DFT results

triclinic ordered BaSbAs1.5P0.5 in #1 | LAK (remark: doubtful: it includes the strain energy of another functional's geometry) | excess enthalpy over a mechanical mixture of C2/m BaSbAs2 and C2/m BaSbP2 6.756 meV/atom